Simulation summary

Within ωB97X-D3(BJ), the gas-phase silylation reaction RhCl3 + SiHCl3 → Rh(SiCl3)Cl2 + HCl (remark: a ground state's spin is unsure) is found to have a Rh-Si distance (new bond, first product) of 2.22 angstrom, a MBO of the newly formed Rh–Si bond in product 1 of 1.08 and a q_Hirshfeld(Rh) in product 1 of 0.35 e.